Ti single atom + V_S(top) + V_S(bottom), nearest pair, in free-standing 1T-ZrS2 monolayer by rev-vdW-DF2 on r2SCAN+rVV10 geometries (remark: not checked against measurements; the empty opening is metastable) -> penetration barrier through the sheet from the landing site 1.62 eV, through-plane migration barrier across the sheet from the deepest site 1.66 eV